## Ca(BH4)2 (space group P-4m2, tetragonal)
r²SCAN results
ΔHf: -0.39 eV/atom

## Cr2VO6 (space group P-1, triclinic)
r2SCAN+U results
remark: the magnetic order is undecided
total magnetic moment per atom: 0.56 μB per atom

## Li2CaGeO4 (space group I-4, tetragonal)
r²SCAN results
mass density: 3.22 g cm⁻³
energy above the convex hull of competing phases: 108 meV/atom
atomization energy per atom: 4.90 eV/atom

## NaMnO2 (space group Cm, monoclinic)
r2SCAN+U results
mass density: 4.17 g cm⁻³
energy above the convex hull of competing phases: 47 meV/atom
measured: NaMnO2 (β, Pmmn): density 4.2 g/cm³